Computed values

When bis(ethylcyclopentadienyl)ruthenium adsorbed on a full inhibitor layer of (dimethylamino)trimethylsilane (bound by SiMe3(NMe2) → SiC5H14N* + ½ H2; 2.0 per nm²), less one molecule per cell, on clean (100) facet of Cu (1.01 nm² surface unit cell) is calculated with rev-vdW-DF2//r2SCAN+rVV10 (remark: not checked against measurements; crowded by its periodic images), the molecular adsorption energy (negative if bound) is -0.88 eV. When the reaction O-H* + MoO2Cl2 → O-MoO2Cl* + HCl at a full inhibitor layer of phenylphosphonic acid (bound by PhPO3H2 + OH* → PC6H6O3* + H2O; 3.4 per nm²) on amorphous SiO₂ surface with an OH density of 4.1 nm⁻² (1.45 nm² surface unit cell) is calculated with HSE06-D3(BJ)//r2SCAN+rVV10 (remark: not checked against measurements; a higher saddle may lie on the way; a surface atom is drawn up, over an unknown barrier; an unconfirmed saddle; one patch of a glass that a learned potential made; the slab has a lower form), the transition-state energy relative to the separated reactants is 1.19 eV and the energy barrier with respect to the adsorbed state is 2.41 eV.